First-principles data

When monoclinic As$_{2}$HfNi$_{4}$P$_{2}$TiZr (Pm, #6) is calculated with r2SCAN, the volume is 14.6 Å³ per atom.